Simulation summary

atomic Pt adsorbed on Si-terminated PtSi(011) (axes b < a < c) was studied in rev-vdW-DF2, where its shortest bond from adsorbate Pt to surface Si equals 2.25 Å and its shortest bond from adsorbate Pt to surface Pt equals 2.77 Å.